When MgSnN$_{2}$ in R3m is calculated with SCAN (remark: doubtful: it includes the strain energy of another functional's geometry), the formation energy from the elements is -0.34 eV per atom.
We ran DFT (PBE) on Cr$_{2}$C in P$\bar{3}$1m and found that its formation energy from the elements is -0.12 eV per atom.
We ran DFT (r2SCAN) on Ir₂Cl₃Br₃ in Pm, no. 6 (remark: doubtful: it includes the strain energy of another functional's geometry) and found that its formation energy from the elements is -0.56 eV per atom.
When BaCuFeAs2 in F222 is calculated with RPBE (remark: doubtful: it includes the strain energy of another functional's geometry), the formation energy from the elements is -0.56 eV per atom.
When LiAg7O4 in C2/m is calculated with SevenNet-l3i5+D3(BJ) (machine-learned potential) (remark: doubtful: it relaxed to a cell whose proportions differ from the given one's by over 8%), the formation energy from the elements is -0.24 eV per atom.
When Li2MgPbGe2 in R3m is calculated with DFT (PBE), the formation energy from the elements is -0.17 eV per atom.
When delta-ZrH$_{2}$ in Fm$\bar{3}$m is calculated with DFT (PBEsol), the formation energy from the elements is -0.66 eV per atom. As measured, ZrH2 (ε) has a formation enthalpy of -39.7 kcal/mol (298 K, HF reaction calorimetry).
When WReS$_{4}$ in P$\bar{6}$m2 is calculated with DFT-LDA, the formation energy from the elements is -0.74 eV per atom.
When Rb$_{2}$NiTe$_{2}$ in Immm is calculated with AM05, the formation energy from the elements is -0.61 eV per atom.
When ordered In$_{0.5}$Ga$_{0.5}$N in R$\bar{3}$m is calculated with DFT (PBEsol), the formation energy from the elements is 0.06 eV per atom.
When SiO$_{2}$ in C2 is calculated with SevenNet-0 (machine-learned potential), the formation energy from the elements is -2.81 eV per atom. Experimentally, SiO2 (α) has a formation enthalpy of -910.7 kJ/mol (single crystal, 298.15 K, calorimetry).
We ran DFT (PBEsol) on Au$_{3}$In$_{3}$N$_{2}$Bi$_{2}$ in P4mm and found that its formation energy from the elements is 0.46 eV per atom.
We ran PBE+U on Rb$_{3}$Cr$_{5}$O$_{9}$ in P31m and found that its formation energy from the elements is -1.72 eV per atom.
When Mn2GaAl2Pb in P4mm is calculated with r2SCAN+rVV10 (remark: doubtful: it includes the strain energy of another functional's geometry), the formation energy from the elements is 0.01 eV per atom.
We ran revPBE on PbAl$_{2}$HfO$_{6}$ in P4/mmm and found that its formation energy from the elements is -2.24 eV per atom.
When a sheet of TaMoTe4 is calculated with PET-OMAD-S (machine-learned potential), the formation energy from the elements is -0.29 eV per atom.
We ran PW91 on sinoite (Si$_{2}$N$_{2}$O) (remark: doubtful: it includes the strain energy of another functional's geometry) and found that its formation energy from the elements is -1.69 eV per atom. Experiment gives it a formation enthalpy of -925 kJ/mol (sinoite, 298.15 K).
When LaYO3 in P3m1 is calculated with DFT (PBE) (remark: doubtful: it includes the strain energy of another functional's geometry), the formation energy from the elements is -3.42 eV per atom.
When antiperovskite Ca$_{3}$SnO in Pm$\bar{3}$m is calculated with r2SCAN+rVV10, the formation energy from the elements is -1.85 eV per atom.
When Cs$_{2}$In$_{2}$Br$_{3}$F$_{3}$ in R3m is calculated with PET-MAD-S 1.6 (machine-learned potential), the formation energy from the elements is -2.11 eV per atom.
We ran DFT (PBE) on MnFePtNi in Pmmm (remark: not the ground state; doubtful: it includes the strain energy of another functional's geometry) and found that its formation energy from the elements is -0.11 eV per atom.
We ran DFT (PBE) on LiCuO$_{2}$ in P3m1 (remark: doubtful: it includes the strain energy of another functional's geometry) and found that its formation energy from the elements is -0.95 eV per atom.
When Na$_{2}$Ag$_{2}$SeTe in P4mm is calculated with DFT (PBEsol), the formation energy from the elements is -0.55 eV per atom.
We ran PW91 on ordered Zr$_{0.75}$Hf$_{0.25}$O$_{2}$ in Amm2 (remark: doubtful: it includes the strain energy of another functional's geometry) and found that its formation energy from the elements is -3.64 eV per atom.